Simulation summary

vdW-DF3-opt2 run on tetragonal PbSe2 (lead diselenide) (I4/mcm, tetragonal) finished: volume = 26.9 Å³ per atom